DFT results

strained cells' stresses (r²SCAN+U) gives Tl2Ni2O7 (space group Imma) a longitudinal modulus C_L as entered in AMSET of 325 GPa.
r²SCAN+U gives TiSnO4 (space group Pmma, no. 51) a magnetic moment of 0.0 μ_B/atom.
DFT (r2SCAN) gives the (11-20) surface of wurtzite ZnO (space group P63mc) a surface energy σ of 1.2 J m⁻².
DD-r²SCANH with spin-orbit coupling predicts that BaGeO3 (space group P-1, no. 2) has a DD-r2SCANH minimum direct gap minus fundamental gap of 0.00 eV.